aqueous cleavage of the Ge-Si bond of GeH-Si at a corner of a ten-atom cage cut from silicon and capped with H, as on a (111) face, with Si elsewhere (a cluster model of SiGe) by HF, adduct-free direct pathway, 1 M etchant, 3 added explicit waters
functional: ωB97M-V/C-PCM//B3LYP-D4
remark: this method missed its lab check; the change with temperature is unreliable; ωB97M-V's barriers for Ge and SiGe are far above those from measured etch rates
per-bond log10 TST rate (rate in s⁻¹) for 1 M etchant at T = 80 °C: -18.5

the aqueous cleavage of the Si-O bond of SiH2(OH)-OSiH3 (a cluster model of hydrogen silsesquioxane) by acid hydrolysis with H3O⁺, 3 further explicit waters, etchant at 1 mol/L, associative path
functional: ωB97M-V/C-PCM//B3LYP-D4
remark: this method missed its lab check; the change with temperature is unreliable; probably too high, as the hydronium must stay beside the bond
per-bond log10 TST rate (rate in s⁻¹) for 1 M etchant at T = 80 °C: -0.2
per-bond log10 TST rate (rate in s⁻¹) for 1 M etchant at T = 160 °C: 0.4

splitting of Si(GeH$_{3}$)(OH)$_{2}$-GeH$_{3}$ (model cluster for SiGe) at its Si–Ge bond by the HF$_{2}$⁻ anion together with the NH$_{4}$⁺ cation in aqueous medium, with 3 extra water molecules treated explicitly, 1 mol L⁻¹ preassembled etchant, via an associative pathway
functional: LC-ωPBE-D3(BJ)/SMD//B3LYP-D4
remark: this method missed its lab check; the change with temperature is unreliable; ωB97M-V's barriers for Ge and SiGe are far above those from measured etch rates
common logarithm of the transition-state theory (TST) rate per bond per second with 1 molar pre-associated etchant at 80 °C: 2.2

aqueous cleavage of the Si-O bond of Si(CH3)2(OSi(CH3)3)-OSi(CH3)3 by acid hydrolysis with H3O⁺, adduct-free direct pathway, 1 M etchant, 3 added explicit waters
functional: ωB97M-V/C-PCM//B3LYP-D4
remark: this method missed its lab check; the change with temperature is unreliable; the vibrations don't confirm a saddle; probably too high, as the hydronium must stay beside the bond
per-bond log10 TST rate (rate in s⁻¹) for 1 M etchant at T = 80 °C: -2.5
per-bond log10 TST rate (rate in s⁻¹) for 1 M etchant at T = 160 °C: -1.4

the aqueous cleavage of the Si-O bond of Si(OSiH3)2(CH3)-OSiH3 (a cluster model of a low-k organosilicate) by acetic acid, 3 further explicit waters, etchant at 1 mol/L, direct path with no adduct
functional: r2SCAN-D4/SMD//B3LYP-D4
remark: this method missed its lab check; the change with temperature is unreliable
per-bond log10 TST rate (rate in s⁻¹) for 1 M etchant at T = 80 °C: -1.6

attack of HCl(aq) that breaks the Si–N bond of Si(OH)$_{3}$-NH$_{2}$ (a cluster representing silicon nitride), with 3 extra water molecules treated explicitly, 1 mol L⁻¹ preassembled etchant, via an associative pathway
functional: PBE0-D3(BJ)/SMD//B3LYP-D4
remark: this method missed its lab check; the change with temperature is unreliable; ωB97M-V's Si-N barriers are far below those from measured etch rates
common logarithm of the transition-state theory (TST) rate per bond per second with 1 molar pre-associated etchant at 80 °C: 4.9

the aqueous cleavage of the Si-O bond of SiH2(OSiH3)-OSiH3 (a cluster model of hydrogen silsesquioxane) by HF with H3O⁺, 3 further explicit waters, etchant at 1 mol/L, its parts already together, associative path
functional: LC-ωPBE-D3(BJ)/SMD//B3LYP-D4
remark: this method missed its lab check; the change with temperature is unreliable
common logarithm of the transition-state theory (TST) rate per bond per second with 1 molar pre-associated etchant at 80 °C: 1.4

the aqueous cleavage of the Si-C bond of SiF3-CH3 (a cluster model of a low-k organosilicate) by F⁻, 1 further explicit water, etchant at 1 mol/L, associative path
functional: DLPNO-CCSD(T)/CBS//B3LYP-D4 plus ωB97M-V/SMD solvation
remark: this method missed its lab check; the change with temperature is unreliable; with so few waters the separated reactants lie too high, so the etchant seems too reactive
per-bond log10 TST rate (rate in s⁻¹) for 1 M etchant at T = 80 °C: -8.2

aqueous cleavage of the Sb-O bond of Sb(OH)2-OSb(OH)2 (a cluster model of the native oxide of a III-V compound of Sb) by HF with H3O⁺, with 3 extra water molecules treated explicitly, 1 mol L⁻¹ preassembled etchant, via an associative pathway
functional: ωB97M-V/C-PCM//B3LYP-D4
remark: this method missed its lab check; the change with temperature is unreliable; rough, as its top isn't a saddle
common logarithm of the transition-state theory (TST) rate per bond per second with 1 molar pre-associated etchant at 80 °C: 4.3

aqueous Si(OSiH$_{3}$)(NH$_{2}$)$_{2}$-NHSiH$_{3}$ + HF reaction (Si–N cleavage, silicon oxynitride cluster model), 3 extra explicit H2O, [etchant] = 1 M, associative pathway
functional: ωB97M-V/C-PCM//B3LYP-D4
remark: this method missed its lab check; the change with temperature is unreliable; probably overstates the barrier, as another protonated group would leave first; ωB97M-V's Si-N barriers are far below those from measured etch rates
per-bond log10 TST rate (rate in s⁻¹) for 1 M etchant at T = 80 °C: 3.1

aqueous-phase silicon–oxygen bond cleavage by F⁻ in hydrogen silsesquioxane modeled as the SiH$_{2}$(OH)–OSiH$_{3}$ cluster, 3 extra explicit H2O, [etchant] = 1 M, associative pathway
functional: DLPNO-CCSD(T)/CBS//B3LYP-D4 plus ωB97M-V/SMD solvation
remark: this method missed its lab check; the change with temperature is unreliable; rough, as its top isn't a saddle
per-bond log10 TST rate (rate in s⁻¹) for 1 M etchant at T = 80 °C: 1.5

SiH(SiH$_{3}$)$_{2}$-H + F⁻ (aqueous Si-H cleavage, Si cluster model), 2 extra explicit H2O, [etchant] = 1 M, associative pathway
functional: PBE0-D3(BJ)/SMD//B3LYP-D4
remark: this method missed its lab check; the change with temperature is unreliable
per-bond log10 TST rate (rate in s⁻¹) for 1 M etchant at T = 80 °C: -4.4

the aqueous oxidation of the Ge-Sn bond of GeH3-SnH3 (a cluster model of GeSn) by HO2⁻, 3 further explicit waters, etchant at 1 mol/L, one-step oxidation
functional: ωB97M-V/C-PCM//B3LYP-D4
remark: this method missed its lab check; the change with temperature is unreliable
per-bond log10 TST rate (rate in s⁻¹) for 1 M etchant at T = 80 °C: -2.8

the aqueous cleavage of the Si-C bond of Si(OH)3-CH2SiH3 (a cluster model of SiC or SiCO) by HF, no further explicit waters, etchant at 1 mol/L, associative path
functional: DLPNO-CCSD(T)/CBS//B3LYP-D4 plus ωB97M-V/SMD solvation
remark: this method missed its lab check; the change with temperature is unreliable
per-bond log10 TST rate (rate in s⁻¹) for 1 M etchant at T = 80 °C: -12.8

aqueous Ge(OH)$_{3}$-OGeH$_{3}$ + OH⁻ reaction (Ge–O cleavage, GeO$_{2}$ cluster model), 3 extra explicit H2O, [etchant] = 1 M, associative pathway
functional: LC-ωPBE-D3(BJ)/SMD//B3LYP-D4
remark: this method missed its lab check; the change with temperature is unreliable
per-bond log10 TST rate (rate in s⁻¹) for 1 M etchant at T = 80 °C: 5.5

Si–N bond-breaking step in wet etching of silicon nitride by aqueous OH⁻ (Si(NH$_{2}$)-NH at one corner of a Si$_{4}$(NH)$_{6}$ cage cluster, H at the others), 3 extra explicit H2O, [etchant] = 1 M, associative pathway
functional: r2SCAN-D4/SMD//B3LYP-D4
remark: this method missed its lab check; the change with temperature is unreliable; ωB97M-V's Si-N barriers are far below those from measured etch rates
per-bond log10 TST rate (rate in s⁻¹) for 1 M etchant at T = 80 °C: 4.0

aqueous Si–N bond cleavage in Si(NHSiH$_{3}$)(OH)$_{2}$-NHSiH$_{3}$ (Si3N4 cluster model) by H2O with the assistance of H$_{3}$PO$_{4}$, 3 extra explicit H2O, [etchant] = 1 M, associative pathway
functional: LC-ωPBE-D3(BJ)/SMD//B3LYP-D4
remark: this method missed its lab check; the change with temperature is unreliable; ωB97M-V's Si-N barriers are far below those from measured etch rates
per-bond log10 TST rate (rate in s⁻¹) for 1 M etchant at T = 80 °C: 3.6
per-bond log10 TST rate (rate in s⁻¹) for 1 M etchant at T = 160 °C: 3.2

aqueous cleavage of the Si-N bond of Si(OH)-NH at a corner of the cage Si4(NH)6, whose other corners bear H (a cluster model of silicon nitride) by acid hydrolysis with H3O⁺, 3 extra explicit H2O, [etchant] = 1 M, associative pathway
functional: PBE0-D3(BJ)/SMD//B3LYP-D4
remark: this method missed its lab check; the change with temperature is unreliable; ωB97M-V's Si-N barriers are far below those from measured etch rates
per-bond log10 TST rate (rate in s⁻¹) for 1 M etchant at T = 80 °C: 9.2
per-bond log10 TST rate (rate in s⁻¹) for 1 M etchant at T = 160 °C: 9.7

H$_{3}$O⁺-assisted cleavage of the Si–N bond by HF in water for the Si(NH$_{2}$)$_{3}$-NHBH$_{2}$ cluster model of SiBN, with 3 extra water molecules treated explicitly, 1 mol L⁻¹ preassembled etchant, via an associative pathway
functional: PBE0-D3(BJ)/SMD//B3LYP-D4
remark: this method missed its lab check; the change with temperature is unreliable; probably overstates the barrier, as another protonated group would leave first; ωB97M-V's Si-N barriers are far below those from measured etch rates
common logarithm of the transition-state theory (TST) rate per bond per second with 1 molar pre-associated etchant at 80 °C: -4.2

hydrolysis of the Si–Cl bond of Si(OH)$_{3}$-Cl in water, in neat water with 3 additional explicit waters, associative route
functional: PBE0-D3(BJ)/SMD//B3LYP-D4
remark: this method missed its lab check; the change with temperature is unreliable
log10 of the reaction rate per bond in 1/s from the Eyring equation for pure water at 80 °C: 5.1
log10 of the reaction rate per bond in 1/s from the Eyring equation for pure water at 160 °C: 5.0

aqueous cleavage of the Si-N bond of Si(OH)2-NH in the ring Si(OH)2NH(SiH2NH)2 (a cluster model of silicon nitride) by HF with H3O⁺, with 3 extra water molecules treated explicitly, 1 mol L⁻¹ preassembled etchant, via an associative pathway
functional: r2SCAN-D4/SMD//B3LYP-D4
remark: this method missed its lab check; the change with temperature is unreliable; ωB97M-V's Si-N barriers are far below those from measured etch rates
common logarithm of the transition-state theory (TST) rate per bond per second with 1 molar pre-associated etchant at 80 °C: 8.0

the aqueous cleavage of the Ga-P bond of GaCl2(H2O)-PH2 (a cluster model of GaP) by water, 3 further explicit waters, in pure water, hydrolysis
functional: PBE0-D3(BJ)/SMD//B3LYP-D4
remark: this method missed its lab check; the change with temperature is unreliable; the metal has fewer neighbors than in many solids, so may react far more easily than its film; the metal may hold too few waters; ωB97M-V's barriers on metals are below measured ones
log10 of the reaction rate per bond in 1/s from the Eyring equation for pure water at 80 °C: 5.2
log10 of the reaction rate per bond in 1/s from the Eyring equation for pure water at 160 °C: 5.4

germanium–hydrogen bond cleavage in GeF$_{3}$-H by HF under aqueous conditions, 3 extra explicit H2O, [etchant] = 1 M, associative pathway
functional: LC-ωPBE-D3(BJ)/SMD//B3LYP-D4
remark: this method missed its lab check; the change with temperature is unreliable; ωB97M-V's barriers for Ge and SiGe are far above those from measured etch rates
per-bond log10 TST rate (rate in s⁻¹) for 1 M etchant at T = 80 °C: -1.7

the aqueous cleavage of the In-O bond of [In(OH)3-OSi(OH)3]⁻ (a cluster model of a silicate of In) by HF, 3 further explicit waters, etchant at 1 mol/L, a path on which the metal first binds the new group
functional: PBE0-D3(BJ)/SMD//B3LYP-D4
remark: this method missed its lab check; the change with temperature is unreliable; the metal has fewer neighbors than in many solids, so may react far more easily than its film; the metal may hold too few waters; ωB97M-V's barriers on metals are below measured ones; forms with a further bridge, which can be much lower, were left out
per-bond log10 TST rate (rate in s⁻¹) for 1 M etchant at T = 80 °C: 8.3

aqueous-phase silicon–oxygen bond scission by HF$_{2}$⁻ in silicon oxynitride modeled as the Si(NH$_{2}$)(OH)$_{2}$-OSiH$_{3}$ cluster, 3 extra explicit H2O, [etchant] = 1 M, associative pathway
functional: r2SCAN-D4/SMD//B3LYP-D4
remark: this method missed its lab check; the change with temperature is unreliable; probably overstates the barrier, as another protonated group would leave first
per-bond log10 TST rate (rate in s⁻¹) for 1 M etchant at T = 80 °C: 4.4

Ta–O bond cleavage in TaO(OH)$_{2}$-OTaO(OH)$_{2}$ (a cluster model of Ta$_{2}$O$_{5}$) by H$_{2}$SO$_{4}$ in aqueous solution, pathway with the new ligand coordinating to the metal first, 3 additional explicit waters, preformed etchant complex at 1 mol/L
functional: r2SCAN-D4/SMD//B3LYP-D4
remark: this method missed its lab check; the change with temperature is unreliable; the metal has fewer neighbors than in many solids, so may react far more easily than its film; the metal may hold too few waters; ωB97M-V's barriers on metals are below measured ones; forms with a further bridge, which can be much lower, were left out
common logarithm of the transition-state theory (TST) rate per bond per second with 1 molar pre-associated etchant at 80 °C: 4.6
common logarithm of the transition-state theory (TST) rate per bond per second with 1 molar pre-associated etchant at 160 °C: 6.1

aqueous Si(CH$_{3}$)$_{3}$-NHSiH$_{3}$ + HF$_{2}$⁻ reaction (Si–N cleavage, SiCN cluster model), 3 extra explicit H2O, [etchant] = 1 M, associative pathway
functional: r2SCAN-D4/SMD//B3LYP-D4
remark: this method missed its lab check; the change with temperature is unreliable; ωB97M-V's Si-N barriers are far below those from measured etch rates
per-bond log10 TST rate (rate in s⁻¹) for 1 M etchant at T = 80 °C: 0.1

GeH$_{2}$(OH)–SiH$_{3}$ + H2O (aqueous Ge–Si cleavage, SiGe cluster model), 3 additional explicit water molecules, pure water, direct pathway without an adduct
functional: LC-ωPBE-D3(BJ)/SMD//B3LYP-D4
remark: this method missed its lab check; the change with temperature is unreliable; ωB97M-V's barriers for Ge and SiGe are far above those from measured etch rates
log10 of the reaction rate per bond in 1/s from the Eyring equation for pure water at 80 °C: -14.9
log10 of the reaction rate per bond in 1/s from the Eyring equation for pure water at 160 °C: -11.1

aqueous cleavage of the Si-O bond of Si(OH)F2-OSiH3 (a cluster model of SiO2) by water (helped by acetic acid), 3 extra explicit H2O, [etchant] = 1 M, associative pathway
functional: ωB97M-V/C-PCM//B3LYP-D4
remark: this method missed its lab check; the change with temperature is unreliable
per-bond log10 TST rate (rate in s⁻¹) for 1 M etchant at T = 80 °C: 4.1

Ti–N bond cleavage in Ti(OH)$_{3}$-NHTi(OH)$_{3}$ (a cluster model of an oxidized titanium nitride surface) by H$_{3}$PO$_{4}$ in aqueous solution, microsolvated by 3 extra waters, 1 mol/L etchant, metal binds the entering ligand first
functional: ωB97M-V/C-PCM//B3LYP-D4
remark: this method missed its lab check; the change with temperature is unreliable; the metal has fewer neighbors than in many solids, so may react far more easily than its film; the metal may hold too few waters; ωB97M-V's barriers on metals are below measured ones; forms with a further bridge, which can be much lower, were left out
per-bond log10 TST rate (rate in s⁻¹) for 1 M etchant at T = 80 °C: 6.4
per-bond log10 TST rate (rate in s⁻¹) for 1 M etchant at T = 160 °C: 7.8

Si(OSiH$_{3}$)$_{2}$Cl–OSiH$_{3}$ + H2O (aqueous Si–O cleavage, SiO$_{2}$ cluster model), in neat water with 3 additional explicit waters, associative route
functional: PBE0-D3(BJ)/SMD//B3LYP-D4
remark: this method missed its lab check; the change with temperature is unreliable
log10 of the reaction rate per bond in 1/s from the Eyring equation for pure water at 80 °C: 1.7
log10 of the reaction rate per bond in 1/s from the Eyring equation for pure water at 160 °C: 2.0

the aqueous cleavage of the Si-Si bond of SiH(SiH3)2-SiH3 (a cluster model of silicon) by NH2O⁻, 3 further explicit waters, etchant at 1 mol/L, associative path
functional: PBE0-D3(BJ)/SMD//B3LYP-D4
remark: this method missed its lab check; the change with temperature is unreliable
per-bond log10 TST rate (rate in s⁻¹) for 1 M etchant at T = 80 °C: -0.7